First-principles data

compound & symmetry & functional & remark & result \\
\hline
Zn4MgTe3Se2 & P1, no. 1 & DFT-r2SCAN & - & hole mass (harmonic mean over directions) 0.330 m_e; highest zone-centre vibration of the computed cell 285.9 cm⁻¹; energy of mixing from MgZn4Se5 and MgZn4Te5 in the I-4 structure 21.60 meV/atom \\
Zn2BeMgS4 & R3m, no. 160 & LAK & - & hole mass (harmonic mean over directions) 0.623 m_e \\
Cu2LuLaO2S2 & P4mm, no. 99 & DFT-r2SCAN & - & hole mass (harmonic mean over directions) 0.879 m_e \\
SrCu2Te2 & I4/mmm & DFT-PBEsol & doubtful: the gap is so narrow that the bands may be inverted & hole mass (harmonic mean over directions) 0.426 m_e \\
V2GaAlO8 & Cm, no. 8 & WC & doubtful & hole mass (harmonic mean over directions) 3.135 m_e \\
PbRbSbCl6 & P312, no. 149 & MVS & - & hole mass (harmonic mean over directions) 3.355 m_e \\
Pb2MgS3 & Immm, no. 71 & DFT-PBEsol & doubtful & hole mass (harmonic mean over directions) 0.257 m_e \\
PbSn2ZnSe4 & Cm & DFT (LDA) & doubtful: the gap is so narrow that the bands may be inverted & hole mass (harmonic mean over directions) 0.228 m_e \\
GaZn2PN4 & I-4, no. 82 & DFT (LDA) & - & hole mass (harmonic mean over directions) 0.968 m_e; shear modulus (Hill average) 109.2 GPa; Young's modulus (Hill average) 278.7 GPa; elastic constant C11 302.8 GPa; elastic constant C12 151.7 GPa \\
CdSr2O3 & I4/mmm, no. 139 & DFT-r2SCAN & doubtful & hole mass (harmonic mean over directions) 1.346 m_e \\
K2H2SSe & Pm, no. 6 & optB88-vdW & - & hole mass (harmonic mean over directions) 0.909 m_e \\
Ag6N2O6SeS & R3 & PBEsol+D3(BJ) & doubtful & hole mass (harmonic mean over directions) 1.989 m_e \\
BiY3O7 & Cmcm, no. 63 & DFT-PBEsol & - & hole mass (harmonic mean over directions) 1.466 m_e; shear modulus (Hill average) 79.21 GPa; Young's modulus (Hill average) 203.0 GPa; Poisson's ratio (Hill average) 0.281; longitudinal speed of sound in a polycrystal 6.328 km/s; transverse speed of sound in a polycrystal 3.491 km/s \\
Zn2Ge2P3As & C2, no. 5 & DFT-r2SCAN & - & hole mass (harmonic mean over directions) 0.207 m_e \\
Zn2Hg2BeTe5 & R3m, no. 160 & DFT-r2SCAN & - & hole mass (harmonic mean over directions) 0.162 m_e \\
chalcopyrite ZnSiN2 & - & TASK & - & hole mass (harmonic mean over directions) 1.180 m_e \\
Na4H4TeSSe2 & Cm, no. 8 & optPBE-vdW & - & hole mass (harmonic mean over directions) 1.279 m_e \\
TlInSeI6 & I-4 & AM05 & doubtful & hole mass (harmonic mean over directions) 1.362 m_e \\
HgSiF6 & R-3, no. 148 & r2SCAN+rVV10 & - & hole mass (harmonic mean over directions) 2.626 m_e \\
BeNaAs & P-6m2, no. 187 & DFT-r2SCAN & - & hole mass (harmonic mean over directions) 0.538 m_e \\
Ag3PS4 & I-42m & r2SCAN+D4+SOC & - & hole mass (harmonic mean over directions) 0.732 m_e \\
NaSbO2 & C2/c, no. 15 & TPSS & - & hole mass (harmonic mean over directions) 1.003 m_e \\
ZnAg2Cl4 & I-4, no. 82 & DFT-r2SCAN & - & hole mass (harmonic mean over directions) 2.424 m_e \\
CuNa4CsO2Se & P4/mmm, no. 123 & r2SCAN+D3(BJ) & doubtful & hole mass (harmonic mean over directions) 0.715 m_e \\